Computed values

Compound, Space group, Functional, Formation energy per atom [eV/atom]
C10H9N, "P21/c, No. 14", r²SCAN+rVV10, -0.02